Relaxed structures from a DFT study of interstitial Be at the threading mixed (a+c) dislocation in AlN (P63mc)

They can include metastable forms and reference structures, such as a clean host or a free molecule. Learned potentials proposed many of the starting structures, and made any amorphous part.

The defect in the dipole's cell (Al336BeN336, charge -2), relaxed in r2SCAN:
673
Lattice="18.421 -18.8895 1.8583 18.7425 18.8895 -2.6399 0 0 9.9566" pbc="T T T"
N 21.315 8.986 -1.513
N 22.908 11.654 -1.517
Al 27.488 7.22 -1.385
N 19.847 11.706 -1.389
N 16.72 11.764 -1.437
Al 25.94 9.845 -1.248
Al 13.478 9.994 -1.223
N 18.582 14.439 -1.158
N 21.617 14.378 -1.231
Al 24.435 7.2 -1.07
N 15.557 14.538 -1.12
Al 26.071 4.563 -1.041
Al 15.099 7.235 -1.028
Al 22.877 9.87 -0.98
Al 24.472 12.517 -0.99
Al 23.033 4.517 -0.852
Al 18.25 7.232 -0.892
Al 21.363 7.206 -0.908
Al 16.645 9.949 -0.94
Al 19.784 9.905 -0.874
Al 15.171 12.729 -0.863
N 20.449 17.113 -0.902
Al 27.884 1.994 -0.788
Al 16.824 4.535 -0.817
Al 19.949 4.529 -0.784
Al 21.419 12.574 -0.784
N 17.386 17.198 -0.825
Al 24.833 1.837 -0.707
Al 18.314 12.625 -0.741
Al 31.383 1.25 -0.638
Al 18.667 1.832 -0.602
Al 21.753 1.822 -0.632
Al 29.597 -0.563 -0.547
Al 34.525 1.028 -0.542
Al 20.144 15.297 -0.501
Al 17.1 15.365 -0.428
N 31.876 4.674 -0.243
Al 18.965 18.031 -0.178
Al 9.45 0.46 -0.071
Al 33.415 3.708 -0.037
N 7.092 4.404 -0.022
Al 6.569 0.781 0.073
Al 3.517 0.873 0.103
Al 13.174 -3.679 0.242
Al 30.257 -6.174 0.289
N 8.817 7.07 0.257
N 10.367 9.857 0.347
Al 5.432 3.536 0.398
N 29.012 4.599 0.374
N 10.374 4.264 0.458
N 27.447 7.23 0.494
Al 8.623 3.436 0.594
N 11.959 7.112 0.604
N 25.904 9.87 0.637
Al 11.765 -6.379 0.727
N 8.735 -4.675 0.657
Al 7.183 6.197 0.677
N 13.513 9.957 0.697
N 7.181 -7.285 0.817
Al 30.585 3.789 0.807
N 26.06 4.544 0.841
N 24.418 7.203 0.818
N 13.672 4.419 0.939
Al 29.027 6.364 0.92
N 15.12 7.21 0.886
N 22.857 9.885 0.912
N 24.426 12.556 0.897
Al 10.254 -9.032 1.001
Al 10.284 -3.878 1.024
N 23.041 4.506 1.041
Al 10.36 6.127 1.003
N 18.265 7.223 1.013
N 21.365 7.204 0.988
N 16.664 9.947 0.969
N 19.784 9.911 1.026
N 15.166 12.714 1.036
N 32.789 -1.417 1.122
N 27.924 1.925 1.103
N 16.846 4.51 1.091
N 19.966 4.515 1.117
Al 11.926 8.986 1.119
Al 27.475 8.987 1.064
N 21.391 12.6 1.114
Al 8.75 -6.423 1.227
N 5.854 -4.582 1.199
N 24.853 1.816 1.193
N 18.306 12.638 1.165
N 29.594 -0.581 1.338
N 31.374 1.469 1.253
N 12.498 1.619 1.316
N 15.597 1.774 1.296
N 18.686 1.812 1.3
N 21.771 1.807 1.268
Al 25.986 6.329 1.322
Al 13.504 11.822 1.27
N 26.644 -0.855 1.418
N 34.535 1.105 1.361
Al 27.635 3.717 1.401
Al 13.55 6.276 1.384
Al 24.411 8.976 1.39
Al 15.061 9.055 1.431
N 20.094 15.337 1.396
Al 32.514 -3.272 1.527
N 7.816 -1.973 1.516
N 17.417 -0.908 1.548
N 20.493 -0.899 1.494
N 23.569 -0.899 1.455
Al 12.154 3.453 1.519
Al 22.926 6.303 1.546
N 17.054 15.4 1.465
N 4.765 -1.835 1.643
N 11.318 -1.332 1.633
N 14.34 -0.987 1.628
Al 24.614 3.622 1.628
Al 16.703 6.336 1.58
Al 19.83 6.323 1.629
Al 18.211 9.034 1.588
Al 21.33 8.993 1.568
Al 22.92 11.648 1.571
Al 16.68 11.76 1.633
N 22.325 -14.392 1.724
N 19.205 -3.606 1.724
N 22.281 -3.614 1.672
N 25.377 -3.6 1.677
N 28.526 -3.526 1.722
Al 15.312 3.599 1.697
Al 21.541 3.615 1.734
Al 19.833 11.695 1.688
N 18.922 18.078 1.717
N 19.215 -14.331 1.761
N 20.903 -6.317 1.839
N 24.012 -6.333 1.835
Al 7.408 -3.753 1.756
Al 34.364 -0.718 1.796
N 9.421 0.49 1.792
Al 26.456 0.967 1.834
Al 18.439 3.627 1.757
N 33.386 3.806 1.837
N 16.157 -14.264 1.934
N 24.062 -11.751 1.907
N 20.921 -11.689 1.873
N 22.52 -9.03 1.899
N 27.148 -6.305 1.939
N 16.153 -3.627 1.855
Al 31.353 -0.531 1.856
Al 20.265 0.914 1.944
Al 23.355 0.914 1.896
Al 29.537 1.29 1.904
Al 18.529 14.407 1.931
Al 21.591 14.358 1.856
Al 15.384 14.541 1.94
Al 18.866 -17.961 2.018
N 17.828 -11.643 1.994
N 25.657 -9.057 1.984
N 19.41 -8.992 1.951
N 17.82 -6.304 1.951
Al 4.435 -3.644 2.023
N 6.578 0.819 1.962
Al 14.122 0.846 1.997
N 3.536 0.902 2.002
Al 17.184 0.91 1.97
N 16.331 -8.977 2.143
N 13.147 -3.756 2.107
Al 22.071 -1.799 2.13
Al 25.163 -1.778 2.104
Al 28.275 -1.693 2.067
Al 33.031 2.025 2.1
Al 20.736 -15.293 2.247
N 14.766 -6.34 2.191
N 30.335 -6.256 2.194
Al 18.994 -1.795 2.18
Al 11.18 0.529 2.173
Al 20.412 17.085 2.175
Al 17.349 17.153 2.25
Al 17.672 -15.243 2.348
N 14.764 -11.607 2.282
Al 20.772 -4.507 2.336
Al 23.866 -4.509 2.316
Al 15.932 -1.816 2.271
Al 9.491 -1.473 2.341
Al 6.369 -1.016 2.304
N 5.454 3.568 2.305
Al 22.463 -12.622 2.423
Al 22.471 -7.22 2.446
Al 17.716 -4.502 2.438
Al 27.005 -4.457 2.371
Al 12.894 -1.966 2.397
Al 3.283 -0.918 2.387
Al 19.367 -12.579 2.471
Al 20.964 -9.906 2.499
Al 24.079 -9.943 2.514
N 13.26 -8.977 2.471
Al 19.381 -7.201 2.507
Al 25.601 -7.219 2.503
N 8.641 3.439 2.487
Al 17.887 -9.88 2.628
N 11.714 -6.347 2.605
Al 30.205 -4.376 2.626
N 30.43 3.747 2.583
N 7.202 6.206 2.585
Al 16.312 -12.535 2.678
N 11.724 -11.608 2.702
Al 27.22 -9.971 2.678
Al 16.331 -7.203 2.696
Al 28.752 -7.162 2.704
Al 14.709 -4.551 2.655
Al 8.203 1.6 2.655
Al 5.126 1.743 2.68
Al 2.05 1.808 2.71
N 10.156 -3.664 2.793
N 28.953 6.359 2.801
Al 14.833 -9.858 2.903
N 10.204 -9.005 2.881
Al 31.965 4.63 2.875
N 10.411 6.116 2.926
N 27.423 8.972 2.948
Al 13.291 -7.215 3.027
Al 7.093 4.369 3.042
N 11.963 8.949 3.038
Al 13.292 -12.496 3.082
N 8.695 -6.368 3.106
Al 11.709 -4.561 3.12
N 25.928 6.302 3.21
N 13.54 11.804 3.179
Al 11.785 -9.868 3.294
N 32.467 -3.255 3.342
N 27.528 3.656 3.268
N 13.583 6.249 3.294
Al 8.786 7.065 3.319
N 15.089 9.038 3.343
N 24.373 8.962 3.279
N 12.139 3.454 3.412
N 22.885 6.281 3.441
Al 10.334 9.859 3.421
Al 10.265 -7.26 3.473
N 24.546 3.587 3.521
Al 10.41 4.297 3.54
Al 29.091 4.61 3.488
N 16.704 6.316 3.486
N 19.809 6.305 3.53
N 18.216 9.03 3.492
N 21.314 8.987 3.465
N 22.906 11.655 3.461
N 16.71 11.777 3.546
N 7.307 -3.666 3.62
N 15.294 3.571 3.603
N 21.492 3.586 3.634
Al 27.486 7.224 3.593
N 19.843 11.708 3.589
N 34.312 -0.699 3.676
N 31.352 -0.534 3.724
N 26.404 0.936 3.736
N 18.407 3.6 3.661
Al 11.942 7.135 3.665
Al 25.939 9.846 3.731
N 21.606 14.379 3.749
Al 8.853 -4.633 3.776
N 20.218 0.881 3.845
N 23.301 0.881 3.797
N 29.51 1.257 3.789
Al 13.478 9.986 3.76
N 18.55 14.435 3.828
N 18.884 -17.924 3.92
Al 7.228 -7.27 3.914
N 4.368 -3.595 3.913
N 14.095 0.807 3.892
N 17.148 0.874 3.869
Al 26.069 4.562 3.938
Al 24.434 7.2 3.909
N 15.419 14.574 3.857
N 22.021 -1.83 4.031
N 25.11 -1.805 4.006
N 28.219 -1.716 3.968
N 11.16 0.555 4.048
N 33.024 2.059 3.981
Al 13.648 4.469 4
Al 15.1 7.233 3.951
Al 22.876 9.871 3.998
Al 16.641 9.954 4.036
Al 24.471 12.517 3.988
N 20.752 -15.265 4.148
N 18.947 -1.829 4.078
Al 23.032 4.517 4.126
Al 18.249 7.234 4.086
Al 21.363 7.206 4.07
Al 19.782 9.907 4.104
Al 15.141 12.737 4.107
N 20.44 17.112 4.075
N 17.374 17.191 4.148
N 17.677 -15.201 4.241
N 20.723 -4.533 4.233
N 23.805 -4.537 4.217
N 15.889 -1.857 4.167
Al 32.714 -1.647 4.208
N 9.436 -1.372 4.24
N 6.313 -0.96 4.206
Al 27.884 1.992 4.193
Al 16.824 4.535 4.161
Al 19.949 4.529 4.194
Al 18.308 12.622 4.243
Al 21.416 12.574 4.195
N 22.469 -12.603 4.324
N 22.445 -7.235 4.347
Al 5.863 -4.604 4.298
N 17.665 -4.533 4.33
N 26.885 -4.492 4.265
N 12.875 -2.023 4.275
N 3.233 -0.869 4.285
Al 21.752 1.823 4.346
Al 24.832 1.837 4.271
N 19.363 -12.557 4.366
N 20.95 -9.902 4.397
N 24.076 -9.947 4.419
N 19.347 -7.212 4.402
N 25.58 -7.247 4.411
N 29.861 -4.578 4.405
Al 29.591 -0.578 4.432
Al 34.51 1.017 4.433
Al 31.389 1.234 4.359
Al 12.501 1.691 4.387
Al 15.581 1.808 4.371
Al 18.666 1.832 4.377
N 17.862 -9.872 4.519
N 14.642 -4.588 4.538
Al 23.553 -0.882 4.534
Al 26.632 -0.833 4.498
N 8.153 1.664 4.545
Al 20.125 15.297 4.475
Al 17.036 15.363 4.513
N 16.296 -12.504 4.563
N 27.225 -10.007 4.592
N 28.719 -7.265 4.604
N 16.283 -7.215 4.584
Al 7.759 -2.046 4.617
Al 17.404 -0.883 4.626
Al 20.476 -0.882 4.573
N 5.088 1.79 4.578
N 2.01 1.852 4.608
Al 17.397 -17.006 4.653
Al 22.259 -3.6 4.749
Al 4.729 -1.866 4.722
Al 11.289 -1.209 4.729
Al 14.328 -0.943 4.704
N 31.886 4.686 4.74
Al 19.25 -14.364 4.846
Al 22.344 -14.42 4.799
N 14.793 -9.856 4.788
Al 19.194 -3.59 4.805
Al 25.336 -3.582 4.752
Al 28.45 -3.54 4.796
Al 18.953 18.026 4.799
N 13.232 -7.24 4.91
Al 20.9 -6.306 4.917
Al 24.001 -6.318 4.907
Al 16.154 -3.601 4.941
Al 9.449 0.46 4.908
Al 33.415 3.706 4.943
Al 16.213 -14.302 5.028
N 13.252 -12.483 4.959
Al 24.059 -11.759 4.977
Al 20.936 -11.701 4.953
Al 19.424 -8.99 5.033
Al 22.519 -9.025 4.973
Al 17.828 -6.292 5.035
Al 27.137 -6.278 4.996
N 11.621 -4.639 4.987
N 7.091 4.401 4.956
Al 17.864 -11.657 5.081
Al 25.644 -9.05 5.05
Al 6.568 0.781 5.051
Al 3.515 0.872 5.082
N 11.736 -9.882 5.175
Al 16.36 -8.975 5.232
Al 30.249 -6.196 5.241
Al 13.173 -3.679 5.22
N 8.813 7.063 5.235
Al 14.788 -6.321 5.286
N 28.997 4.617 5.347
N 10.354 9.836 5.333
Al 14.822 -11.623 5.375
N 10.206 -7.288 5.352
Al 5.431 3.535 5.377
N 10.374 4.261 5.436
N 27.443 7.235 5.473
Al 13.304 -8.99 5.566
N 8.733 -4.674 5.636
Al 8.623 3.434 5.572
N 11.959 7.108 5.583
N 25.902 9.872 5.615
Al 11.764 -6.379 5.705
Al 7.18 6.193 5.656
N 13.511 9.955 5.679
Al 11.781 -11.632 5.801
N 7.18 -7.285 5.795
Al 30.573 3.83 5.765
N 26.057 4.545 5.82
N 24.416 7.204 5.796
N 13.672 4.418 5.917
Al 29.022 6.375 5.901
N 15.12 7.209 5.865
N 16.662 9.947 5.945
N 22.856 9.886 5.89
N 24.426 12.557 5.876
Al 10.253 -9.031 5.979
Al 10.283 -3.878 6.003
N 23.04 4.507 6.019
Al 10.359 6.125 5.982
N 18.264 7.223 5.991
N 21.364 7.204 5.967
Al 27.473 8.99 6.043
N 19.783 9.912 6.004
N 15.165 12.732 6.018
N 32.73 -1.542 6.117
N 27.923 1.93 6.081
N 16.846 4.51 6.069
N 19.965 4.515 6.095
Al 11.924 8.982 6.097
N 18.304 12.639 6.148
N 21.391 12.6 6.093
Al 8.749 -6.423 6.206
N 5.85 -4.582 6.178
N 31.392 1.413 6.25
N 21.77 1.808 6.246
N 24.85 1.818 6.171
Al 13.477 11.832 6.228
N 29.569 -0.584 6.316
N 34.52 1.081 6.33
N 12.498 1.619 6.295
N 15.596 1.774 6.274
N 18.685 1.812 6.279
Al 25.984 6.33 6.3
N 23.562 -0.898 6.434
N 26.627 -0.849 6.396
Al 27.633 3.721 6.381
Al 13.55 6.275 6.362
Al 24.41 8.976 6.368
Al 15.059 9.055 6.409
N 20.102 15.34 6.37
N 17.072 15.414 6.411
N 17.358 -16.967 6.548
N 7.814 -1.973 6.495
N 17.416 -0.908 6.526
N 20.49 -0.899 6.473
Al 12.153 3.452 6.497
Al 22.925 6.304 6.524
Al 21.329 8.993 6.547
Al 22.92 11.648 6.55
Al 32.303 -3.357 6.625
N 4.761 -1.835 6.622
N 11.317 -1.332 6.611
N 14.339 -0.987 6.606
Al 24.612 3.623 6.606
Al 16.702 6.336 6.558
Al 19.83 6.323 6.607
Al 18.21 9.034 6.565
Al 16.677 11.755 6.608
N 22.324 -14.393 6.702
N 19.214 -14.332 6.741
Al 7.405 -3.753 6.734
N 19.201 -3.606 6.703
N 22.269 -3.614 6.65
N 25.342 -3.6 6.657
N 28.402 -3.509 6.689
Al 34.327 -0.755 6.733
Al 15.312 3.598 6.675
Al 18.439 3.627 6.735
Al 21.54 3.616 6.713
Al 19.834 11.694 6.669
N 18.931 18.079 6.696
N 20.899 -6.318 6.817
N 24.004 -6.335 6.814
N 16.152 -3.626 6.833
Al 31.331 -0.56 6.823
N 9.42 0.49 6.771
Al 26.454 0.971 6.81
N 33.389 3.792 6.816
Al 21.595 14.358 6.833
N 16.156 -14.263 6.913
N 24.061 -11.754 6.885
N 20.92 -11.69 6.852
N 19.409 -8.993 6.929
N 22.518 -9.032 6.877
N 17.819 -6.304 6.929
N 27.131 -6.308 6.914
N 6.576 0.819 6.94
Al 17.184 0.91 6.949
Al 20.264 0.914 6.923
Al 23.353 0.915 6.874
Al 29.543 1.29 6.874
Al 18.542 14.414 6.897
Al 15.491 14.535 6.945
Al 18.861 -17.964 6.998
N 17.828 -11.643 6.972
N 25.653 -9.063 6.961
Al 4.428 -3.644 7.001
Al 28.249 -1.687 7.045
Al 14.121 0.846 6.976
N 3.534 0.902 6.98
N 16.331 -8.976 7.121
N 30.279 -6.317 7.147
N 13.146 -3.755 7.085
Al 22.066 -1.799 7.109
Al 25.152 -1.777 7.082
Al 33.032 2.008 7.077
Al 20.735 -15.294 7.225
N 14.766 -6.339 7.17
Al 15.931 -1.816 7.25
Al 18.992 -1.795 7.159
Al 11.179 0.529 7.152
Al 20.419 17.085 7.153
Al 17.362 17.161 7.224
Al 17.669 -15.246 7.327
N 14.766 -11.603 7.26
Al 20.765 -4.508 7.315
Al 23.846 -4.511 7.295
Al 26.947 -4.462 7.344
Al 30.054 -4.391 7.302
Al 9.49 -1.472 7.319
Al 6.366 -1.015 7.283
N 5.453 3.569 7.284
Al 22.461 -12.623 7.401
N 13.261 -8.976 7.449
Al 22.466 -7.223 7.423
Al 17.714 -4.502 7.416
Al 12.894 -1.966 7.376
Al 3.278 -0.919 7.364
Al 19.366 -12.58 7.45
Al 20.962 -9.908 7.477
Al 24.076 -9.946 7.491
Al 19.379 -7.201 7.486
Al 25.59 -7.225 7.474
N 8.64 3.44 7.465
N 30.431 3.733 7.538
Al 17.887 -9.88 7.607
N 11.714 -6.347 7.583
Al 14.708 -4.551 7.634
Al 8.202 1.601 7.634
N 7.203 6.209 7.564
Al 16.312 -12.535 7.656
N 11.724 -11.605 7.681
Al 27.21 -9.982 7.659
Al 16.331 -7.202 7.675
Al 28.727 -7.189 7.67
Al 5.124 1.743 7.658
Al 2.046 1.806 7.687
N 10.156 -3.664 7.771
Al 31.966 4.618 7.847
N 28.956 6.352 7.782
Al 14.834 -9.856 7.882
N 10.204 -9.003 7.859
N 10.411 6.119 7.904
N 27.424 8.97 7.927
Al 13.292 -7.214 8.005
Al 7.093 4.37 8.021
N 11.963 8.958 8.014
Al 13.296 -12.486 8.063
N 8.695 -6.367 8.084
Al 11.709 -4.561 8.098
N 13.529 11.823 8.146
N 27.531 3.658 8.248
N 25.929 6.303 8.187
Al 11.785 -9.865 8.272
N 13.582 6.251 8.273
Al 8.788 7.071 8.299
N 15.088 9.043 8.32
N 24.374 8.961 8.257
N 12.138 3.455 8.39
N 22.886 6.281 8.42
Al 10.34 9.877 8.397
Al 10.265 -7.259 8.451
N 24.547 3.587 8.5
Al 10.41 4.3 8.518
Al 29.103 4.599 8.47
N 16.704 6.317 8.465
N 19.809 6.304 8.508
N 18.218 9.027 8.47
N 7.308 -3.666 8.599
N 32.51 -3.238 8.563
N 34.347 -0.676 8.619
N 15.294 3.572 8.582
N 18.407 3.6 8.639
N 21.493 3.585 8.612
Al 11.941 7.14 8.643
N 31.355 -0.53 8.694
N 26.406 0.936 8.714
Al 8.854 -4.633 8.754
N 17.148 0.874 8.848
N 20.219 0.881 8.823
N 23.303 0.88 8.776
N 29.509 1.261 8.761
N 18.879 -17.929 8.898
Al 7.228 -7.269 8.892
N 4.371 -3.595 8.891
N 14.095 0.807 8.871
N 22.025 -1.831 9.01
N 25.118 -1.807 8.986
N 28.231 -1.713 8.954
N 11.16 0.556 9.026
N 33.032 2.056 8.96
Al 13.648 4.471 8.978
N 20.751 -15.266 9.126
N 15.889 -1.857 9.145
N 18.948 -1.829 9.057
N 17.674 -15.209 9.219
N 20.728 -4.533 9.213
N 23.818 -4.536 9.199
N 29.944 -4.499 9.227
Al 32.783 -1.526 9.213
N 9.436 -1.372 9.218
N 6.315 -0.959 9.184
N 19.362 -12.559 9.345
N 22.469 -12.603 9.302
N 22.445 -7.234 9.326
Al 5.864 -4.604 9.276
N 17.666 -4.533 9.308
N 26.923 -4.493 9.255
N 12.876 -2.023 9.253
N 3.236 -0.869 9.262
Al 15.581 1.808 9.349
N 20.949 -9.903 9.376
N 24.076 -9.946 9.397
N 19.347 -7.213 9.38
N 25.58 -7.247 9.386
Al 12.501 1.692 9.365
N 16.295 -12.508 9.541
N 17.861 -9.873 9.498
N 14.643 -4.588 9.517
Al 23.558 -0.883 9.513
Al 26.637 -0.83 9.479
N 8.154 1.665 9.524
Al 17.387 -17.019 9.625
N 27.228 -9.996 9.573
N 16.283 -7.216 9.562
N 28.734 -7.22 9.59
Be 31.29 -3.763 9.554
Al 7.76 -2.046 9.595
Al 17.404 -0.884 9.605
Al 20.479 -0.883 9.551
N 5.089 1.791 9.556
N 2.013 1.853 9.585
Al 22.265 -3.6 9.729
Al 25.353 -3.583 9.735
Al 4.731 -1.866 9.7
Al 11.29 -1.209 9.707
Al 14.329 -0.943 9.682
Al 19.247 -14.367 9.823
Al 22.343 -14.42 9.778
N 14.793 -9.859 9.767
Al 19.196 -3.59 9.784
Al 28.473 -3.523 9.771
N 13.253 -12.49 9.939
Al 20.935 -11.702 9.931
N 13.232 -7.241 9.888
Al 20.9 -6.306 9.896
Al 24.001 -6.319 9.887
Al 16.155 -3.601 9.92
Al 16.212 -14.307 10.005
Al 24.058 -11.759 9.956
Al 19.423 -8.991 10.012
Al 22.519 -9.026 9.952
Al 25.642 -9.049 10.032
Al 17.828 -6.293 10.014
Al 27.124 -6.283 9.986
N 11.622 -4.64 9.965
Al 17.863 -11.659 10.059
N 11.736 -9.884 10.153
Al 16.36 -8.977 10.211
N 10.206 -7.289 10.33
Al 14.788 -6.321 10.265
Al 14.822 -11.627 10.355
Al 13.304 -8.991 10.544
Al 11.783 -11.635 10.781
N 17.365 -16.964 11.522
